r2SCAN meta-GGA gives B19 IrMo (uniaxial strain ε = -2% along [001]) a maximum distance from Ir to its first-shell neighbors of 2.776 Å and a mean strain normal to the load axis of 0.487 %.